First-principles data

* reaction Ru(C2H5)(Cp)* → Ru(C2H5)* + (Cp)* on Ru(10-15): rev-vdW-DF2 (remark: this method missed its lab check) activation barrier from the adsorbed reactant 0.20 eV
* dissociation of adsorbed SiHI3 into adsorbed SiI3 and an adsorbed H atom on Ni-terminated δ-Ni2Si(100) (axes b < a < c): r2SCAN+rVV10//rev-vdW-DF2 (remark: the same calculation in rev-vdW-DF2 missed its lab check; it probably has a faster way to split) activation barrier from the adsorbed reactant 0.02 eV, energy of the transition state relative to the gas-phase reactant -2.59 eV